DFT results

Mg2LaPtGa (space group I4mm); hybrid DFT (HSE06); electronic DOS in a window of about ±0.2 eV centered on the Fermi energy 0.448 states/eV per atom
TaV2Si6 (space group C222), on the lattice of TaNb2Si6; TPSS; electronic DOS in a window of about ±0.2 eV centered on the Fermi energy 0.503 states/eV per atom
Sr2RuCuSi2 (space group No. 115); hybrid DFT (HSE06); electronic DOS in a window of about ±0.2 eV centered on the Fermi energy 0.384 states/eV per atom
niobium monotelluride (space group No. 194); r2SCAN+SOC; electronic DOS in a window of about ±0.2 eV centered on the Fermi energy 0.694 states/eV per atom; mean magnitude of the group velocity on the Fermi surface 4.531 10⁵ m/s
TiCo2P2 (space group No. 164); AM05; electronic DOS in a window of about ±0.2 eV centered on the Fermi energy 0.732 states/eV per atom
Re2CoSn3 (space group Cmmm); HSEsol; electronic DOS in a window of about ±0.2 eV centered on the Fermi energy 0.380 states/eV per atom
MoPdNi2Ge2 (space group P4mm), -1% uniaxial strain along [001]; TASK; electronic DOS in a window of about ±0.2 eV centered on the Fermi energy 0.758 states/eV per atom
Mo3Cu (space group No. 10); HSE12s; electronic DOS in a window of about ±0.2 eV centered on the Fermi energy 0.540 states/eV per atom; mean magnitude of the group velocity on the Fermi surface 4.882 10⁵ m/s
C40 vanadium disilicide (space group No. 180), +2.25% shear strain between [11-20] and [1-100]; hybrid DFT (HSE06); electronic DOS in a window of about ±0.2 eV centered on the Fermi energy 0.371 states/eV per atom; energy relative to the unstrained structure 3.452 meV/atom; shear stress τ 3.978 GPa
IrAl5 (space group Pmmm); AM05; electronic DOS in a window of about ±0.2 eV centered on the Fermi energy 0.372 states/eV per atom
NiSi2 (space group Fm-3m), +6.75% shear strain between [110] and [001]; optB88-vdW; electronic DOS in a window of about ±0.2 eV centered on the Fermi energy 0.324 states/eV per atom; mean magnitude of the group velocity on the Fermi surface 6.581 10⁵ m/s; energy relative to the unstrained structure 11.66 meV/atom; shear stress τ 4.233 GPa
CuInSn (space group No. 186), on the lattice of AuInSn; DFT (r2SCAN); electronic DOS in a window of about ±0.2 eV centered on the Fermi energy 0.454 states/eV per atom; intraband plasma frequency ωp (isotropic average) 6.681 eV; in-plane Drude plasma frequency 6.859 eV; ωp ∥ c 6.309 eV; direction-averaged ρλ 11.05 10⁻¹⁶ Ω m²; in-plane ρλ product 10.78 10⁻¹⁶ Ω m²